Simulation summary

With transition-state theory with Eckart tunneling on CCSD(T)//ωB97X-D3(BJ), we obtain for the gas-phase conversion of BCl₃ to BCl₂N(CH₃)₂ via protonolysis by HN(CH₃)₂ with release of HCl (remark: the same calculation in ωB97M-V missed its lab check on rates; overstated, as the saddle lies below the reactants) a log10 k at 100 °C (high-pressure limit, k in cm³ molecule⁻¹ s⁻¹) of -13.8, a log10 k at 200 °C (high-pressure limit, k in cm³ molecule⁻¹ s⁻¹) of -13.9, a log10 k at 300 °C (high-pressure limit, k in cm³ molecule⁻¹ s⁻¹) of -14.0 and a log10 k at 400 °C (high-pressure limit, k in cm³ molecule⁻¹ s⁻¹) of -14.0.
With transition-state theory with Eckart tunneling on ωB97M-V//ωB97X-D3(BJ), we obtain for the gas-phase oxidative addition Ir(acac)(cod) + Si2H6 → Ir(SiH3)2(acac)(cod) (acac: acetylacetonate, cod: 1,5-cyclooctadiene) (remark: this method missed its lab check on rates; may be far slower at low pressure) a log10 k at 100 °C (high-pressure limit, k in cm³ molecule⁻¹ s⁻¹) of -21.3, a log10 k at 200 °C (high-pressure limit, k in cm³ molecule⁻¹ s⁻¹) of -20.0, a log10 k at 300 °C (high-pressure limit, k in cm³ molecule⁻¹ s⁻¹) of -19.2 and a log10 k at 400 °C (high-pressure limit, k in cm³ molecule⁻¹ s⁻¹) of -18.5.
With transition-state theory with Eckart tunneling on PW6B95-D3(BJ)//ωB97X-D3(BJ), we obtain for the gas-phase ligand exchange SiF4 + AlCl3 → SiClF3 + AlCl2F (remark: not checked against measurements) a log10 k at 100 °C (high-pressure limit, k in cm³ molecule⁻¹ s⁻¹) of -17.3, a log10 k at 200 °C (high-pressure limit, k in cm³ molecule⁻¹ s⁻¹) of -16.6, a log10 k at 300 °C (high-pressure limit, k in cm³ molecule⁻¹ s⁻¹) of -16.2 and a log10 k at 400 °C (high-pressure limit, k in cm³ molecule⁻¹ s⁻¹) of -15.8.
Calculations on the gas-phase addition reaction Ru[C(CH2)3](CO)₂ + N₂H₄ → Ru(NH₂)₂[C(CH2)3](CO)₂ (tmm: trimethylenemethane) with transition-state theory with Eckart tunneling on ωB97M-V//ωB97X-D3(BJ) (remark: this method missed its lab check on rates; spin-contaminated; needs a change of spin, so may be far slower; may be far slower at low pressure; the pair may be trapped as a complex) yield a log10 k (k in cm³ molecule⁻¹ s⁻¹, 100 °C, singlet path, high-pressure limit) of -40.8, a log10 k (k in cm³ molecule⁻¹ s⁻¹, 200 °C, singlet path, high-pressure limit) of -35.2, a log10 k (k in cm³ molecule⁻¹ s⁻¹, 300 °C, singlet path, high-pressure limit) of -31.5 and a log10 k (k in cm³ molecule⁻¹ s⁻¹, 400 °C, singlet path, high-pressure limit) of -28.8.